First-principles data

Compound & System & Functional & Remark & Result \\
\hline
amorphous InGaZnO4 & O atom (bonded to 2 In and 1 Ga; 2.80 Å from the defect) at an O vacancy holding one H (charge -1; as H on metal; the missing O was bonded to 2 Ga and 1 Zn; nearest metals In at 2.0 Å, In at 2.1 Å, In at 2.4 Å, Ga at 2.8 Å and Ga at 3.5 Å) & HSE06 on r²SCAN geometries & such values missed their lab check; a learned potential made the glass; it may ionize in a larger cell; metals trap two of the electrons, and in HSE06 such forms are almost never as stable as charge +1 & C_Q(¹⁷O) 5.96 MHz \\
amorphous form of Ga$_{2}$O$_{3}$ & O atom (bonded to 3 Ga at 1.82 to 1.98 Å) (the higher in coupling of 2 such), defect-free quenched configuration #4 & r²SCAN with semicore states & such values missed their lab check; a learned potential made the glass & C_Q(¹⁷O) 5.48 MHz \\
amorphous indium gallium zinc oxide with an atomic ratio of In:Ga:Zn = 2:1:1 & O atom (bonded to 3 In and 1 Zn; 3.00 Å from the defect) at interstitial H (charge +1; as a hydroxyl; nearest metals Ga at 2.5 Å, In at 2.6 Å, In at 2.6 Å, Zn at 2.8 Å and In at 2.9 Å) & HSE06 on r²SCAN geometries & such values missed their lab check; a learned potential made the glass & C_Q(¹⁷O) -2.56 MHz \\
amorphous indium gallium zinc oxide with an atomic ratio of In:Ga:Zn = 10:1:1 & O atom (bonded to 3 In and 1 Zn; 3.52 Å from the defect) at an O vacancy (charge +2; the missing O was bonded to 4 In; nearest metals In at 2.3 Å, In at 2.4 Å, In at 2.4 Å, In at 2.8 Å and In at 3.4 Å) & HSE06 on r²SCAN geometries & such values missed their lab check; a learned potential made the glass & C_Q(¹⁷O) 3.16 MHz \\
amorphous form of In$_{2}$O$_{3}$ & O atom (bonded to 4 In; 2.68 Å from the defect) at an O vacancy holding two H (charge 0; as two H on metals; the missing O was bonded to 4 In; nearest metals In at 2.0 Å, In at 2.1 Å, In at 2.9 Å, In at 3.2 Å and In at 3.6 Å) & r²SCAN & such values missed their lab check; a learned potential made the glass; the structure isn't a minimum in HSE06 & C_Q(¹⁷O) -2.17 MHz; EFG asymmetry parameter η 0.87 \\
amorphous indium gallium zinc oxide with an atomic ratio of In:Ga:Zn = 1:2:1 & O atom (bonded to 2 In and 1 Ga; 2.65 Å from the defect) at an O vacancy holding one H (charge +1; as H on metal; the missing O was bonded to 3 Ga; nearest metals Ga at 1.9 Å, Ga at 2.3 Å, Ga at 2.3 Å, Zn at 2.5 Å and Ga at 3.4 Å) & HSE06 on r²SCAN geometries & such values missed their lab check; a learned potential made the glass & C_Q(¹⁷O) 5.50 MHz \\
amorphous indium gallium zinc oxide with an atomic ratio of In:Ga:Zn = 3:1:1 & O atom (bonded to 4 In at 2.16 to 2.37 Å), defect-free quenched configuration #4 & r²SCAN & such values missed their lab check; a learned potential made the glass & C_Q(¹⁷O) 2.52 MHz; EFG asymmetry parameter η 0.72 \\
amorphous In-Ga-Zn oxide (In:Ga:Zn = 1:1:2) & O atom (bonded to 1 In and 2 Ga; 3.42 Å from the defect) at an O vacancy (charge +2; the missing O was bonded to 1 In, 1 Ga and 2 Zn; nearest metals Zn at 2.4 Å, In at 2.4 Å, Zn at 2.6 Å, Ga at 2.8 Å and Ga at 3.6 Å) & LAK on r²SCAN geometries & such values missed their lab check; a learned potential made the glass; includes a lasting rearrangement of the glass & C_Q(¹⁷O) 4.03 MHz \\
amorphous indium gallium zinc oxide with an atomic ratio of In:Ga:Zn = 3:1:2 & O atom (bonded to 2 In and 2 Zn; 3.38 Å from the defect) at an O vacancy (charge +2; the missing O was bonded to 1 In, 1 Ga and 2 Zn; nearest metals Zn at 2.6 Å, Zn at 2.9 Å, Ga at 3.1 Å, In at 3.1 Å and In at 3.4 Å) & HSE06 on r²SCAN geometries & such values missed their lab check; a learned potential made the glass; includes a lasting rearrangement of the glass & C_Q(¹⁷O) 3.58 MHz \\
amorphous In-Ga-Zn oxide (In:Ga:Zn = 1:3:6) & O atom (bonded to 1 In, 1 Ga and 1 Zn; to 1 In, 1 Ga and 2 Zn without the defect; 3.86 Å from the defect) at interstitial H (charge +1; as a hydroxyl; nearest metals Zn at 2.4 Å, Zn at 2.5 Å, Zn at 2.6 Å, Zn at 2.8 Å and Zn at 2.9 Å) & HSE06 on r²SCAN geometries & such values missed their lab check; a learned potential made the glass; includes a lasting rearrangement of the glass & C_Q(¹⁷O) 3.30 MHz \\
amorphous indium zinc oxide with an atomic In:Zn ratio of 1:3 & O atom (bonded to 1 In and 3 Zn at 1.90 to 2.17 Å), defect-free quenched configuration #4 & HSE06 on r²SCAN geometries & such values missed their lab check; a learned potential made the glass & C_Q(¹⁷O) -1.40 MHz \\